Simulation summary

Calculations on CIN (Pmmn) (at 1.5 GPa) with PET-OMat-S+D3(BJ) (machine-learned potential) (remark: doubtful: it relaxed to a cell whose proportions differ from the given one's by over 8%) yield a lowest optical-branch frequency at the BZ center (negative for an imaginary mode) of 65.54 cm^-1.

Calculations on Ni₄Au₅Pd (No. 65) with PET-OMat-S (machine-learned potential) yield a lowest optical-branch frequency at the BZ center (negative for an imaginary mode) of 58.43 cm^-1.

With DFT (PBEsol), we obtain for Al₃PtIr₂ (No. 123) a lowest optical-branch frequency at the BZ center (negative for an imaginary mode) of 56.57 cm^-1.

Calculations on K₅HBr₄ (No. 166) with DFT (PBEsol) yield a lowest optical-branch frequency at the BZ center (negative for an imaginary mode) of 34.63 cm^-1.

With DFT (PBEsol), we obtain for Ta₂SnKO₆ (No. 225) a lowest optical-branch frequency at the BZ center (negative for an imaginary mode) of -70.53 cm^-1.

Calculations on In₂PbO₄ (No. 227) with BEEF-vdW yield a lowest optical-branch frequency at the BZ center (negative for an imaginary mode) of 88.02 cm^-1.

With PET-OMat-S (machine-learned potential), we obtain for VHfTa₂C₃ (No. 8) a lowest optical-branch frequency at the BZ center (negative for an imaginary mode) of 135.2 cm^-1.

Calculations on Ta5WCo4 (P4/mmm) with hybrid DFT (HSE06) yield a lowest optical-branch frequency at the BZ center (negative for an imaginary mode) of 36.02 cm^-1.

With PET-OMat-S (machine-learned potential), we obtain for RuW₄Ta₅ (No. 123) a lowest optical-branch frequency at the BZ center (negative for an imaginary mode) of 43.51 cm^-1.

Calculations on VRh6In (P4/mmm) with DFT (PBEsol) yield a lowest optical-branch frequency at the BZ center (negative for an imaginary mode) of 106.9 cm^-1.

Calculations on AuCoNi₂Se₈ (No. 12) with PET-OMat-S (machine-learned potential) yield a lowest optical-branch frequency at the BZ center (negative for an imaginary mode) of 72.14 cm^-1.

Calculations on titanium orthosilicate (TiSiO₄) (No. 47) with DFT (PBEsol) yield a lowest optical-branch frequency at the BZ center (negative for an imaginary mode) of -129.2 cm^-1.

Calculations on ZrHfCd₂N₄ (No. 10) with hybrid DFT (HSE06) yield a lowest optical-branch frequency at the BZ center (negative for an imaginary mode) of 69.46 cm^-1.

With EAM (force field), we obtain for Fe3Pt2Ni (C2/m) a lowest optical-branch frequency at the BZ center (negative for an imaginary mode) of 63.99 cm^-1.

With hybrid DFT (HSE06), we obtain for CoCa₈ (No. 225) a lowest optical-branch frequency at the BZ center (negative for an imaginary mode) of 63.41 cm^-1.

Calculations on Pt₃Nb (No. 221) with PBEsol+D3(BJ) yield a lowest optical-branch frequency at the BZ center (negative for an imaginary mode) of 117.0 cm^-1.

With PET-OMat-S (machine-learned potential), we obtain for MoHfCN (No. 156) a lowest optical-branch frequency at the BZ center (negative for an imaginary mode) of 65.59 cm^-1.

With PET-OMat-S (machine-learned potential), we obtain for MgHg2Zn2S5 (C2221) a lowest optical-branch frequency at the BZ center (negative for an imaginary mode) of 22.23 cm^-1.

With DFT (PBEsol), we obtain for NiFr₂F₆ (No. 225) a lowest optical-branch frequency at the BZ center (negative for an imaginary mode) of 48.23 cm^-1.

Calculations on CoHfC₂ (No. 129) with MACE-MPA-0 (machine-learned potential) yield a lowest optical-branch frequency at the BZ center (negative for an imaginary mode) of 55.43 cm^-1.

Calculations on SnMgH₆ (No. 149) with DFT (PBEsol) yield a lowest optical-branch frequency at the BZ center (negative for an imaginary mode) of 187.6 cm^-1.

Calculations on MoRu₂TiN₄ (No. 156) with MACE-MPA-0 (machine-learned potential) yield a lowest optical-branch frequency at the BZ center (negative for an imaginary mode) of -52.04 cm^-1.

Calculations on ScInGe (Cmcm) with hybrid DFT (HSE06) yield a lowest optical-branch frequency at the BZ center (negative for an imaginary mode) of 47.28 cm^-1.

Calculations on Co₂RhFe (No. 123) with DFT (PBEsol) yield a lowest optical-branch frequency at the BZ center (negative for an imaginary mode) of 159.5 cm^-1.